{"compound": "Sc3Cu2", "space_group": "I4/mmm", "system": "at 4 GPa", "method": "HSEsol", "computed band-gap energy [eV]": 0.00}